Calculated properties

Q: What does r2SCAN give for tetragonal Pt₈Mn (space group I4/mmm) (remark: without LO-TO splitting)?
A: The highest phonon wavenumber at q = 0 (without LO–TO splitting) is 214 cm⁻¹.

Task: estimate the SevenNet-l3i5 (machine-learned potential) result for orthorhombic RuW₃ (space group Immm) (in the V₃Ru lattice) (remark: without LO-TO splitting).
Answer: highest phonon wavenumber at q = 0 (without LO–TO splitting) 282 cm⁻¹

Q: What does PBEsol give for monoclinic NiRhHg₃Mg (space group C2/m) (at a pressure of 4 GPa) (remark: without LO-TO splitting)?
A: The highest phonon wavenumber at q = 0 (without LO–TO splitting) is 334 cm⁻¹.

Task: estimate the r2SCAN result for tetragonal AlCu₂BSe₄ (space group I4̄) (-3% uniaxial deformation along [001]) (remark: without LO-TO splitting).
Answer: highest phonon wavenumber at q = 0 (without LO–TO splitting) 543 cm⁻¹

Task: estimate the PBEsol result for rhombohedral InLuSe₂ (space group R3m) (remark: without LO-TO splitting).
Answer: highest phonon wavenumber at q = 0 (without LO–TO splitting) 165 cm⁻¹

Q: What does PBEsol give for tetragonal BeLiAs (space group P4/nmm) (-1.5% biaxial strain parallel to (100)) (remark: without LO-TO splitting)?
A: The highest phonon wavenumber at q = 0 (without LO–TO splitting) is 575 cm⁻¹.

Task: estimate the PBEsol result for Y2ZnGeN4 (space group I-4) (on the lattice of Sc2ZnGeN4) (remark: without LO-TO splitting).
Answer: highest phonon wavenumber at q = 0 (without LO–TO splitting) 774 cm⁻¹

Q: What does MACE-MPA-0 (machine-learned potential) give for cubic BiAgCaBa (space group F4̄3m) (remark: without LO-TO splitting)?
A: The highest phonon wavenumber at q = 0 (without LO–TO splitting) is 116 cm⁻¹.